Calculated properties

neodymium iron silicide (NdFeSi) (space group P4/nmm, No. 129) by DFT (r2SCAN) => maximum atomic-sphere spin moment excluding 4f moments 2.43 Bohr magnetons
erbium palladium germanide (ErPd2Ge) (space group Pnma, No. 62) by DFT (r2SCAN) => density of states at the Fermi energy 0.30 per eV per atom
Pd-Ag-Au compound Pd2Ag4Au3 (space group C2/m, No. 12) by DFT (r2SCAN) => second-order elastic constant C11 183 GPa, second-order elastic constant C12 119 GPa, second-order elastic constant C13 103 GPa, second-order elastic constant C22 166 GPa, second-order elastic constant C23 126 GPa, second-order elastic constant C33 182 GPa
scandium gallium telluride (Sc10Ga3Te3) (space group P-62m, No. 189) by DFT (r2SCAN) => first-neighbor distance r(Sc–Ga) 2.79 angstrom, first-neighbor distance r(Sc–Te) 2.83 angstrom, NN Sc–Sc separation 2.84 angstrom
La-Au-Bi compound LaAu3Bi (space group Cmcm, No. 63) by DFT (r2SCAN) => V/N 24.4 Å³/atom
mercury indium thorium iodide (Hg2In2ThI6) (space group C2/m, No. 12) by r²SCAN+rVV10 => 5d orbital population per Hg atom (occupied states) 10, occupied Hg 5d band centre relative to the VBM -4.61 eV, 5s orbital population per In atom (occupied states) 2.0, occupied In 5s band centre relative to the VBM -2.82 eV, 5p orbital population per In atom (occupied states) 1.0, 6d orbital population per Th atom (occupied states) 2.3
Zr-Ag-In compound ZrAg3In (space group Cmcm, No. 63) by DFT (r2SCAN) => unscreened Drude plasma energy 3.83 eV, unscreened plasma energy (minimum over polarisation directions) 2.86 eV, lowest plasmon frequency 11.31 eV, absorptance averaged over the solar spectrum in the opaque limit 46 %, visible transmittance T_vis at a film thickness of 10 nm 26 %, hyperbolic window width 0.00 eV
Fe-Ni-Ir compound Fe2Ni3Ir2 (space group C2/m, No. 12) by DFT (r2SCAN) => D(EF) with spin-orbit interaction 0.88 per eV per atom, spin-orbit-corrected cohesive energy E_coh 5.16 eV atom⁻¹
lanthanum zirconium oxide (La4Zr3O12) (space group P-1, No. 2) by DFT (r2SCAN) => ∂Eg/∂p 15.2 meV/GPa, calculated band-gap deformation potential dE_g/d ln V -2.32 eV, calculated V(∂Eg^dir/∂V) -2.37 eV, modulus of hydrostatic compression 153 GPa
Y-Pt-Au compound Y6PtAu5 (space group Immm, No. 71) by DFT (r2SCAN) => plasma frequency ωp 4.86 eV, √⟨v_F²⟩ 6.24 ×10⁵ m/s, bulk resistivity × electron mean free path 13.6 ×10⁻¹⁶ Ω m², minimum plasma energy ħω_p 4.66 eV, maximum plasma frequency 5.03 eV, resistivity–mean free path product along the best axis 12.7 ×10⁻¹⁶ Ω m²
strontium bismuth nickel oxide (Sr2BiNiO6) (space group I4/m, No. 87) by r²SCAN+U => B0 131 GPa
rubidium sodium scandium iodide (Rb2NaScI6) (space group Fm-3m, No. 225) by hybrid DFT (HSE06) => calculated direct gap Eg^dir 3.35 eV, bandgap calculated with spin–orbit coupling (SOC) 3.13 eV, calculated direct band gap with SOC 3.13 eV
La-Ru-Rh-Ir compound La8RuRhIr2 (space group P2/m, No. 10) by DFT (r2SCAN) => bulk resistivity times mean free path along the axis where the product is largest 29.0 ×10⁻¹⁶ Ω m²
γ2-Mn5Al8 by DFT (r2SCAN) => V/N 14.5 Å³/atom
AgTeF5 (space group Pnma, No. 62) by r²SCAN+rVV10 => me* 1.20 m₀
LaNi2Sb2 (space group C2/m) by DFT (r2SCAN) => ε2^inter(3 eV) 10, ε2^inter(5 eV) 12